{"formula": "Ge₂N₂O", "sg": "Cmc2₁", "case": "biaxial ε∥ = +0.8%, (001) plane", "xc": "r2SCAN", "energy relative to the unstrained cell [meV/atom]": 1.176, "mean in-plane stress, positive in tension [GPa]": 1.713}
{"formula": "scheelite-type MoBaO₄", "sg": "I4₁/a", "xc": "AM05", "calculated smallest direct gap [eV]": 4.109, "expt.": "optical gap 4.47 eV (scheelite, powder, ball-milled 30 min at 850 rpm, crystallite size 27 nm, UV-Vis absorption)"}
{"formula": "Sn₂Pb₄S₂TeSe₃", "sg": "C2", "xc": "r2SCAN", "remark": "doubtful: the cell and its end members may not have kept one structure", "energy of mixing from Pb2SnSSe2 and Pb2SnSTe2 in the Imm2 structure [meV/atom]": 6.559}
{"formula": "AgCu₂VSe₄ (silver copper vanadium selenide)", "sg": "P4̄2m", "xc": "r2SCAN+SOC", "remark": "doubtful", "mean electron effective mass [m_e]": 2.02}
{"formula": "ZrN", "sg": "P-62m", "case": "+2.4% biaxial strain in the (0001) plane", "xc": "r2SCAN", "density of states within about 0.2 eV of the Fermi level [states/eV per atom]": 0.657, "energy relative to the unstrained cell [meV/atom]": 21.31, "mean in-plane stress, positive in tension [GPa]": 10.53}
{"formula": "Ba₃Sc₄O₉ (barium scandium oxide)", "sg": "R3̄", "xc": "rigid-ion Morse (force field)", "bulk modulus [GPa]": 130}
{"formula": "Ba2IrAgC", "sg": "P4/mmm", "xc": "HSE06", "calculated band gap [eV]": 0.00}
{"formula": "WCs₂O₂S₂", "sg": "C2/c", "case": "biaxial ε∥ = -2.25%, (001) plane", "xc": "r2SCAN", "lattice constant a [Å]": 11.75, "lattice constant b [Å]": 7.568, "density [g/cm³]": 4.557, "mean distance to the nearest neighbour [Å]": 2.260, "shortest distance from W to its first shell of neighbours [Å]": 1.758, "longest distance from W to its first shell of neighbours [Å]": 1.758}
{"formula": "intermetallic Ti₂Cd", "sg": "I4/mmm", "xc": "PET-OMat-S (machine-learned potential)", "remark": "without LO-TO splitting", "highest zone-center phonon frequency [cm-1]": 276}
{"formula": "R-Nb₂O₅", "case": "under +1.8% shear between [010] and [001]", "xc": "PBEsol", "remark": "without LO-TO splitting", "highest zone-center phonon frequency [cm-1]": 813, "expt.": "unstrained Nb2O5 (N, C2/m): highest zone-centre phonon 995 cm⁻¹ (298 K)"}
{"formula": "Cs₂VMnF₆ (cesium vanadium manganese fluoride)", "sg": "Fm3̄m", "xc": "SevenNet-0 (machine-learned potential)", "remark": "without LO-TO splitting", "highest zone-center phonon frequency [cm-1]": 360}
{"formula": "Sc2Sb", "sg": "P4/nmm", "xc": "r2SCAN", "resistivity from phonons at 300 K (in the basal plane) [μΩ cm]": 33.82, "resistivity from phonons at 300 K (along c) [μΩ cm]": 194.0, "electron-phonon coupling constant λ": 0.272, "electrons' mean free path at 300 K [nm]": 4.332}
{"formula": "TaNbAs4", "sg": "Cm", "case": "+1.5% uniaxial strain along [001]", "xc": "GAM", "lowest optical phonon at the zone centre (negative if imaginary) [cm⁻¹]": 112.3}
{"formula": "Ga₅PAs₄", "sg": "I4̄m2", "xc": "r2SCAN", "remark": "without LO-TO splitting", "highest zone-center phonon frequency [cm-1]": 357}
{"formula": "ZrHf₄S₉Te", "sg": "P3m1", "case": "under uniaxial strain of +3% in the [112̄0] direction", "xc": "rVV10", "remark": "without LO-TO splitting", "highest zone-center phonon frequency [cm-1]": 321}
{"formula": "KMnO2", "sg": "P2/c", "xc": "PBEsol", "density [g/cm³]": 4.058, "mean distance to the nearest neighbour [Å]": 2.068, "lattice constant a [Å]": 2.864, "lattice constant b [Å]": 6.941, "lattice constant c [Å]": 5.907, "β of the conventional cell [°]": 118.5}
{"formula": "Mg2SCl2", "sg": "R-3m", "xc": "LDA", "lowest optical phonon at the zone centre (negative if imaginary) [cm⁻¹]": 108.8}
{"formula": "Al5P2As3", "sg": "I-4m2", "case": "-2% biaxial strain in the (110) plane", "xc": "HSE06", "calculated band gap [eV]": 1.93}
{"formula": "hexagonal BN", "case": "under +2.4% shear between [112̄0] and [0001]", "xc": "LDA", "lowest optical phonon at the zone centre (negative if imaginary) [cm⁻¹]": 51.98}
{"formula": "Sn₂CuZnP₃Sb", "sg": "P1", "xc": "r2SCAN", "volume [Å³/atom]": 23.7}
{"formula": "Ge₃N₄", "sg": "I4̄3d", "xc": "PET-OMat-S (machine-learned potential)", "mean lattice thermal conductivity at 300 K [W/(m K)]": 61.30, "mean lattice thermal conductivity at 300 K with a single isotope of each element [W/(m K)]": 70.03}
{"formula": "ScInSSe", "sg": "R3m", "xc": "SevenNet-0 (machine-learned potential)", "lowest optical phonon at the zone centre (negative if imaginary) [cm⁻¹]": 43.40}
{"formula": "Al2InP3", "sg": "P6322", "case": "-2.4% biaxial strain in the (10-10) plane", "xc": "PET-OMAD-S (machine-learned potential)", "remark": "without LO-TO splitting", "highest zone-center phonon frequency [cm-1]": 371}
{"formula": "intermetallic Al₂ScZn", "sg": "F4̄3m", "xc": "r2SCAN", "density [g/cm³]": 4.016, "mean distance to the nearest neighbour [Å]": 2.805, "lattice constant a [Å]": 6.477, "mean distance from the Al site to its 8 nearest neighbours [Å]": 2.805}